an O vacancy with added H near the interface of orthorhombic HfO2(100) on amorphous SiO2, 0.7 Å into the orthorhombic HfO2 from interface 1 by TASK (remark: one site in one model; shallow levels aren't counted; the passivant doesn't stay bonded at the defect; the defect moves or rebonds away from this site; its depth differs with its charge) -> stable charge with the Fermi level at the VBM of orthorhombic HfO2 3 e, stable charge with the Fermi level at the CBM of orthorhombic HfO2 -1 e